Simulation summary

Task: estimate the r²SCAN+rVV10 result for amorphous Sn35In26Ga24Si15 oxide (remark: a learned potential made the glass).
Answer: ε∞ 3.79 and static dielectric constant κ 13.2